PET-OMat-S (machine-learned potential) run on Pb2SnSe3 in I4/mmm finished: volume = 29 Å³ per atom